Simulation summary

body-centered cubic W(1 1 1) surface, 3.6 Å thick by DFT-LDA → electronic DOS in a window of about ±0.2 eV centered on the Fermi energy 1.700 states/eV per atom
CdS2Se2Zn3 [#156] by GGA-PBEsol → C13 41.86 GPa, C33 129.0 GPa, C44 20.68 GPa
CrF2 (chromium fluoride) [#14], (0 0 1)-oriented surface, 11.8 Å thick by GGA-PBE → work function φ 4.5 eV
Sc2CuAl intermetallic [#225] by r²SCAN → electronic DOS in a window of about ±0.4 eV centered on the Fermi energy 0.669 states/eV per atom